Simulation summary

clean (001)-oriented monoclinic HfO₂ surface, surface Hf atom (bonded to 4 O, and to Cl of the adsorbate; 0.8 Å below the adsorbate-free surface's top heavy atom) beside intact adsorbed AlMe2Cl, adsorbate coverage of 0.95 per nm² by r2SCAN ΔSCF on r2SCAN+rVV10 geometries (remark: its lab check passed, but had no case like this; the surface is metastable, as it has a lower form; its calibration, in a metal, may not carry over; a bond of the surface opens; less sure for a transition metal in a compound) => Hf 4f7/2 BE (vs. E_vac of the adsorbate-free surface, one-point calibration to experiment) 22.14 eV
bare GaAs(111)A-(2×2), reaction AsH3(g) → AsH2* + H* (dissociative adsorption; AsH2 goes to the Ga atom and H to the As atom) at two bonded surface atoms (bare Ga and bare As), 1.66 nm² surface cell by r2SCAN+rVV10 => zero-point energy correction to the activation energy from the adsorbed state -0.09 eV, ΔE_ZPE of the TS with respect to the separated reactants -0.04 eV, ZPE contribution to the adsorption energy of the precursor state before reaction 0.05 eV, ZPE(product) − ZPE(separated reactants) 0.03 eV
ZB InP, N_P–O_P pair, charge +1, atom: O with 3 In at 2.22 to 2.23 Å, part of the defect by r2SCAN ΔSCF (remark: such values missed their lab check; one k-point can split like atoms by about 0.3 eV) => ΔEB(O 1s) relative to O_P (q = +1) -0.42 eV, initial-state contribution to the O 1s core-level shift relative to substitutional O on the P site in charge state +1 -0.57 eV, core-hole screening contribution to the O 1s binding-energy shift with respect to substitutional O_P with charge +1 0.15 eV
an N vacancy with added S near the interface of Al2O3 on GaN(0001), 1.5 Å into the GaN from interface 1, the Ga face, (0001), of GaN against Al2O3 by HISS (remark: one site in one model; shallow levels aren't counted) => lowest-energy charge state over the entire GaN bandgap 1 e
interstitial N at the Σ5 (310)[001] symmetric tilt grain boundary in bcc Mo, 52-site bicrystal (narrowest width 5.2 Å, GBs 13 Å apart) with one N per 0.31 nm² of GB, stretched normal to the GB plane at 0 K with the lateral cell vectors frozen, strain defined with respect to the clean GB cell's length by r2SCAN meta-GGA (remark: not fully relaxed) => radius of the largest empty sphere between nuclei at 15% strain 3.1 Å, greatest lateral slip between neighboring atoms at 15% applied strain 2.4 Å
MoSSe bilayer on the AbA BcB-to-AbA CaC sliding path, upper layer S-Mo-Se and lower layer Se-Mo-S (bottom to top), vertical pressure Pz = 1 GPa, site labels in bottom-up order, uppercase anions by rev-vdW-DF2 (remark: not checked against measurements) => in-plane lattice constant held at the single-layer value 3.228 Å, change in the vacuum-to-vacuum electric potential difference, top minus bottom 183.9 mV, half the magnitude of the change in 2D out-of-plane polarization on switching 0.814 pC/m, monolayer 2D elastic constant C11 126.2 N/m, monolayer 2D elastic constant C12 28.2 N/m
gallium zinc oxide (amorphous, 2 Ga per 1 Zn), O atom (bonded to 3 Ga; 3.35 Å from the defect) at an O vacancy (charge +2; the missing O was bonded to 2 Ga and 1 Zn; nearest metals Zn at 2.4 Å, Ga at 2.5 Å, Ga at 2.8 Å, Ga at 2.9 Å and Zn at 3.3 Å) by HSE06 on r2SCAN geometries (remark: such values missed their lab check; a learned potential made the glass) => electric quadrupole coupling constant C_Q of the O-17 nucleus 5.52 MHz
Mo3Si (Pm-3n), Co migration by the interstitial mechanism by r2SCAN meta-GGA (remark: not checked against measurements) => Em (3D) 0.79 eV, transition-state solution energy of Co, highest saddle, vs. elemental bulk Co 5.52 eV
TiSi (Pnma, No. 62), migration of the Ti vacancy, self-diffusion, cell setting with b < c < a by r2SCAN meta-GGA => defect relaxation volume in the ground state -2.0 Å³, relaxation volume at the saddle point 6.6 Å³
C (Fd-3m), Na on C's site, charge -3, atom: C with 3 C at 1.46 Å and 1 Na at 1.89 Å, 1.9 Å from the defect by HSE06 ΔSCF on r2SCAN geometries (remark: such values missed their lab check; one k-point can split like atoms by about 0.3 eV) => C 1s core-level binding energy shift from the defect-free crystal -6.24 eV
θ-Al₂O₃, Mn hopping between interstitial positions, path: the lowest for long-range travel along one line, charge +2 by DFT (PBEsol) (remark: the supercell may bias an open shell's anisotropy; not checked against measurements) => lowest principal value of the migration dipole tensor, P_saddle − ⟨P_ground⟩ with the ground state averaged over its orientations (positive when it dilates the lattice) -4.0 eV, ΔP2 (ΔP1 ≤ ΔP2 ≤ ΔP3), principal values of the saddle-point elastic dipole minus the orientation-averaged ground-state dipole, positive = expansive 1.8 eV, ΔP_max, largest principal elastic dipole of the transition state after subtracting the orientation-averaged ground-state dipole (positive for dilatation of the crystal) 6.5 eV
wurtzite AlN, Li_Al, charge -1, spin 1/2, about C3v symmetry, nucleus: Li with 4 N at 1.95 to 2.37 Å, part of the defect, 2.37 Å from the atom with the most spin by r2SCAN on HSE06 geometries => ⁷Li isotropic hyperfine coupling constant -5.53 MHz, ⁷Li dipolar hyperfine coupling T (A∥ = a_iso + 2T) 2.18 MHz, e²qQ/h for ⁷Li -0.40 MHz, site spin magnetisation (Voronoi-cell integration) 0.016 electrons